formula & space group & theory & result \\
\hline
Mg$_{2}$Sr$_{2}$GeSi & P$\bar{6}$m2 & r²SCAN & avg. Bader vol. (Sr) 21.2 Å3; avg. Bader vol. (Mg) 9.4 Å3; avg. Bader vol. (Ge) 50.4 Å3; avg. Bader vol. (Si) 50.4 Å3 \\
Cs(BF4)2 & C2/m & r²SCAN & avg. Bader vol. (Cs) 35.7 Å3; avg. Bader vol. (B) 1.0 Å3; avg. Bader vol. (F) 16.1 Å3 \\
MgSc$_{2}$Y & P4/mmm & r²SCAN & avg. Bader vol. (Y) 25.2 Å3; avg. Bader vol. (Sc) 24.6 Å3; avg. Bader vol. (Mg) 28.8 Å3 \\
AuRh$_{4}$La$_{2}$Ge$_{3}$ & P$\bar{4}$m2 & r²SCAN & avg. Bader vol. (La) 20.7 Å3; avg. Bader vol. (Rh) 19.7 Å3; avg. Bader vol. (Au) 20.8 Å3; avg. Bader vol. (Ge) 16.4 Å3 \\
Pd$_{4}$BaB & P6/mmm & r²SCAN & avg. Bader vol. (Ba) 22.9 Å3; avg. Bader vol. (Pd) 18.4 Å3; avg. Bader vol. (B) 7.5 Å3 \\
Ti$_{3}$Hf$_{2}$Sc & P$\bar{6}$2m & r²SCAN & avg. Bader vol. (Sc) 12.6 Å3; avg. Bader vol. (Hf) 26.7 Å3; avg. Bader vol. (Ti) 17.9 Å3 \\
kesterite ZnCu$_{2}$GeS$_{4}$ & - & r²SCAN & avg. Bader vol. (Cu) 13.7 Å3; avg. Bader vol. (Zn) 12.9 Å3; avg. Bader vol. (Ge) 13.3 Å3; avg. Bader vol. (S) 23.6 Å3 \\
MgCs$_{6}$Cl$_{8}$ & Fm$\bar{3}$m & r²SCAN+rVV10 & avg. Bader vol. (Cs) 38.7 Å3; avg. Bader vol. (Mg) 5.9 Å3; avg. Bader vol. (Cl) 36.3 Å3 \\